Calculated properties

Calculations on a pair made of Li in an interstitial position and a Ca dopant on a Ga site in GaN (charge +1, spin 1/2, about Cs symmetry, nucleus: Ga with 4 N at 1.92 to 1.96 Å, 1.96 Å from the atom with the most spin, mean of 2 alike) with PBEsol on HSE06 geometries (remark: the isotropic part lacks core polarization) yield a Fermi contact term for ⁶⁹Ga of -58.9 MHz and a ⁶⁹Ga anisotropic hyperfine parameter b (A∥ = a + 2b) of -1.77 MHz.